DFT results

Compound & Symmetry & System & Theory & Remark & Result \\
\hline
Ta$_{2}$MoCo & P4/mmm, no. 123 & - & DFT (PBEsol) & - & C$_{13}$ 153.1 GPa; C$_{33}$ 410.2 GPa; C$_{44}$ 59.71 GPa; Hill-averaged Poisson ratio 0.353; isotropic aggregate V$_{P}$ 4.950 km s⁻¹; polycrystalline transverse sound velocity 2.357 km s⁻¹ \\
PtSSe & C2/m & sheet, 3 layers & r2SCAN+D3(BJ) & - & CBM depth below vacuum 4.77 eV \\
La$_{2}$Pd$_{5}$P$_{2}$ & P4/mmm, no. 123 & neutral P self-interstitial (P$_{i}$), 36-atom supercell, referenced to the pure elements & hybrid DFT (HSE06) & doubtful: it includes the strain energy of another functional's geometry & formation energy E$_{f}$ 0.23 eV \\
PtPdF$_{5}$ & C2/c, no. 15 & neutral Cu interstitial defect (Cu$_{i}$), 28-atom simulation cell & DFT (r2SCAN) & - & maximum displacement of a host atom from its unrelaxed position 1.132 Å \\
CaGe$_{2}$P$_{2}$ & R$\bar{3}$m, no. 166 & neutral Ar interstitial defect (Ar$_{i}$), 35-atom supercell, referenced to the pure elements & DFT (LDA) & doubtful: it includes the strain energy of another functional's geometry & formation energy E$_{f}$ 4.61 eV \\
Ni$_{4}$Si & I4/m, no. 87 & (110) surface, 11.5-Å-thick slab & HSEsol & - & calculated energy gap 0.00 eV \\
Hf4VC5 & I4/mmm & neutral Hf vacancy (site 2 of 2), 50-atom cell, from the pure elements & hybrid DFT (HSE06) & doubtful: it includes the strain energy of another functional's geometry & formation energy E$_{f}$ 9.17 eV \\
Pd2In & C2/m & - & hybrid DFT (HSE06) & - & density of electronic states g(E) within roughly 0.4 eV on either side of the Fermi level 0.247 states/eV per atom \\